Calculated properties

DFT-HSE06 gives interstitial Fe in alpha-Al2O3 (space group R-3c) (charge 0, spin 1, about S6 symmetry, nucleus: Al with 6 O at 1.87 to 2.05 Å and 1 Fe at 2.13 Å, 2.13 Å from the atom with the most spin, mean of 2 alike) a ²⁷Al C$_Q$ of -10.8 MHz, an EFG asymmetry parameter η of 0.00, a Voronoi spin population of the atom of -0.030 electrons, a N$_s$↑ − N$_s$↓ in the atom's PAW sphere of -0.013 electrons, a p-projected spin magnetization within the atom's PAW sphere of -0.011 electrons and a d-orbital spin population in the atom's PAW sphere of -0.004 electrons.